Calculated properties

L12 PdCu3 in Pm-3m, Mo_Pd center, 1 of 8 replaced by r²SCAN -> energy of substitution 2.39 eV
spinel MnFe2O4 in Fd-3m, Ru substituting for Fe, 1 in 8 by r²SCAN (remark: doubtful) -> energy of substitution 1.15 eV
MgO2 in Pa-3, Ag substituting for Mg, 1 in 16 by HSE06 (remark: doubtful: it includes the strain energy of another functional's geometry) -> energy of substitution 6.95 eV
Ti3SiO in Cmcm, As_Si center, 1 of 6 replaced by vdW-DF3-opt2 (remark: doubtful: it includes the strain energy of another functional's geometry) -> energy of substitution -0.20 eV